* monoclinic HfO2, Lu_{Hf}–Sn_{Hf} center: HSE06 binding energy Eb for Fermi level at the host's own trapped hole's level (isolated defects minus complex) 0.12 eV, binding energy Eb for Fermi level in the middle of the gap (isolated defects minus complex) 0.06 eV, binding energy Eb for Fermi level at the conduction band minimum (isolated defects minus complex) -0.35 eV, binding energy Eb for neutral defects (isolated defects minus complex) 0.14 eV
* wurtzite GaN, Va_{Ga}–Va_{N} center: r²SCAN binding energy Eb for Va_{Ga}^• + Va_{N}^•• ⇌ (Va_{Ga}–Va_{N})^••• (isolated defects minus complex) 1.77 eV, binding energy Eb for Va_{Ga}^× + Va_{N}^• ⇌ (Va_{Ga}–Va_{N})^• (isolated defects minus complex) 1.82 eV, binding energy Eb for Va_{Ga}′ + Va_{N}^• ⇌ (Va_{Ga}–Va_{N})^× (isolated defects minus complex) 2.06 eV, binding energy Eb for Va_{Ga}′′ + Va_{N}^• ⇌ (Va_{Ga}–Va_{N})′ (isolated defects minus complex) 2.61 eV, binding energy Eb for Va_{Ga}′′′ + Va_{N}^• ⇌ (Va_{Ga}–Va_{N})′′ (isolated defects minus complex) 3.01 eV
* α-quartz SiO2 in P3221, As on Si's site next to S on O's site: HSE06 (remark: S_O(+2) may not be converged; the host may rearrange around S_O(+2)) binding energy Eb for Fermi level at the valence band maximum (isolated defects minus complex) -0.60 eV
* sapphire (Al2O3), Ga_{Al}–Va_{O} center: r²SCAN binding energy Eb for Ga_{Al}^× + Va_{O}^•• ⇌ (Ga_{Al}–Va_{O})^•• (isolated defects minus complex) 0.22 eV, binding energy Eb for Ga_{Al}^× + Va_{O}^× ⇌ (Ga_{Al}–Va_{O})^× (isolated defects minus complex) 1.37 eV, binding energy Eb for Ga_{Al}′ + Va_{O}^× ⇌ (Ga_{Al}–Va_{O})′ (isolated defects minus complex) 2.02 eV
* baddeleyite (ZrO2), Mg_{Zr}–Mg_{Zr} center: PBE0 (remark: the host may rearrange around Mg_Zr–Mg_Zr(-1)) binding energy Eb for Mg_{Zr}′ + Mg_{Zr}^× ⇌ (Mg_{Zr}–Mg_{Zr})′ (isolated defects minus complex) 1.22 eV
* ZrHfO4 in Pc, monoclinic, Al_{Zr}–Ta_{Hf} center, an ordered alloy: HSE06 (remark: some electrons of Al_Zr–Ta_Hf(-4) may be the host's own; some electrons of Ta_Hf(-3) may be the host's own) binding energy Eb for Al_{Zr}′ + Ta_{Hf}′′′ ⇌ (Al_{Zr}–Ta_{Hf})′′′′ (isolated defects minus complex) -0.19 eV
* ZnGaInO4 in P2/m, monoclinic, Li_{Zn}–N_{O} center, an ordered alloy: PBE0 (remark: Li_Zn–N_O(+4) has rearranged away from the named sites; Li_Zn–N_O(+4) may not be converged; N_O(+4) may not be converged) binding energy Eb for Li_{Zn}^× + N_{O}^•••• ⇌ (Li_{Zn}–N_{O})^•••• (isolated defects minus complex) 1.00 eV
* beta-Ga2O3 in C2/m, Cl on O's site next to Li on Ga's site: HSE06 (remark: the host may rearrange around Cl_O–Li_Ga(+2)) binding energy Eb for Fermi level at the host's own trapped hole's level (isolated defects minus complex) 0.84 eV